Crystal & Method & Remark & Result \\
\hline
amorphous C57H43 at 2.481 g/cm³ & r2SCAN+rVV10 & a learned potential made the glass; the glass is under strong stress & harmonic specific heat at 100 K 0.0953 J/g·K; harmonic specific heat at 150 K 0.232 J/g·K; harmonic specific heat at 200 K 0.402 J/g·K; harmonic specific heat at 250 K 0.592 J/g·K; harmonic specific heat at room temperature 0.796 J/g·K; harmonic specific heat at 400 K 1.20 J/g·K \\
glassy Se$_{0.87}$Sn$_{0.13}$ & r2SCAN+rVV10 & a learned potential made the glass & harmonic specific heat at 500 K 0.292 J/g·K; harmonic specific heat at 600 K 0.293 J/g·K \\